DFT-HSE06 run on Mg5S3Se2(010) (No. 8), 4.1 Å film finished: calculated bandgap energy = 4.34 eV
DFT-PBEsol run on zirconium nitride (ZrN), film with its surfaces parallel to the (10-10) planes, about 8 Å thick, with Hf for the outermost Zr finished: vacuum work function = 3.72 eV
PBE+D3(BJ) run on InAl2Sb3 (P3m1), neutral Sb-on-In antisite, 24-atom cell, from the pure elements (remark: doubtful: it includes the strain energy of another functional's geometry) finished: E_form = 1.50 eV
RPBE run on GaAlO3(11-20) (No. 161), 9.8 Å film finished: E_vac − E_CBM = 4.53 eV
DFT-r2SCAN run on MgInAlO4 (Imma), Hg substituting for In, 1 in 4 finished: calculated largest energy gap near the Fermi level = 2.043 eV, calculated energy separation between the highest filled and lowest empty states = 0.000 eV
MACE-MPA-0 (machine-learned potential) run on rock salt hafnium nitride(110) (No. 225), 19.3 Å film finished: surface energy σ = 2.38 J/m^2
DFT-PBE run on CuTaO3 (Cmcm), neutral Cu vacancy, 30-atom cell finished: total spin moment per cell = 1 μ_B, maximum local spin moment = 0.256 μ_B
PBEsol+D3(BJ) run on CaZn3O4(010) (No. 38), 11.8 Å film finished: E_vac − E_VBM = 5.28 eV
MACE-MPA-0 (machine-learned potential) run on SnGeSi2O8 (No. 2) finished: G_VRH = 145.6 GPa, VRH Young's modulus = 361.5 GPa, max. Γ phonon freq. (computed cell) = 832.2 1/cm, mixing energy relative to GeSiO4 and SnSiO4 in the P21/c structure = 21.91 meV atom⁻¹, Poisson's ratio νH in the Hill approximation = 0.241, vL (polycrystal) = 8.835 km/s
DFT-r2SCAN run on Ag2ReTcO8 (No. 82) finished: CBM effective mass = 1.26 m0
DFT-PBEsol run on Sn4GeSeTe4 (R3m), (11-20) surface, 6.5 Å film finished: E_vac − E_VBM = 4.51 eV
DFT-r2SCAN run on HfTa2NbO8(010) (No. 44), 7.0 Å film finished: vacuum work function = 4.33 eV